Calculated properties

We ran HSE06 hybrid DFT on a Lu-for-Hf substitution (Lu_Hf) in m-hafnium dioxide (charge +1, spin 1, about C1 symmetry, nucleus: O with 3 Hf at 2.04 to 2.17 Å, 2.72 Å from the atom with the most spin) (remark: a lower, rearranged state exists) and found that its ¹⁷O Fermi contact term is -6.10 MHz, its anisotropic ¹⁷O hyperfine coupling constant b (A∥ = a + 2b) is -6.13 MHz, its ¹⁷O nuclear quadrupole coupling e²Qq/h is -1.38 MHz, its EFG asymmetry (Vxx − Vyy)/Vzz is 0.56, its Voronoi spin population of the atom is 0.073 electrons and its net s-electron spin within the atom's projector augmented-wave sphere is 0.002 electrons.
We ran RPBE on a single Co adatom on two layers of pseudomorphic Rh on Ir(111) (remark: not checked against measurements; the added element's arrangement is assumed) and found that its lowest-barrier direction's hop activation energy is 0.223 eV.
When the Li–Sn complex (Li_Zn–Sn_Ga) in indium gallium zinc oxide (InGaZnO4) in P2/m, No. 10 (Ga and Zn ordered in rows, charge +1, spin 1/2, about C1 symmetry, nucleus: O with 2 Ga at 1.97 to 1.98 Å and 1 Li at 2.14 Å, with the most spin) is calculated with r2SCAN on HSE06 geometries, the ¹⁷O nuclear quadrupole coupling e²Qq/h is -8.50 MHz and the Voronoi spin population of the atom is 0.636 electrons.
We ran BEEF-vdW on rev-vdW-DF2 geometries on an ordered monolayer of the thiol C12H26S (R-SH → RS* + ½ H2, R = dodecyl) on clean ZrN(100) surface (packing density 3.82 molecules/nm², 2 per supercell) (remark: this kind of calculation missed its lab check; such changes were mostly too negative) and found that its ΔWF upon coating is 1.01 eV.